Simulation summary

HLE16 gives In<sub>2</sub>Te<sub>5</sub> (diindium pentatelluride) (I4/m, tetragonal) (remark: doubtful) an average electron effective mass of 0.36 m0.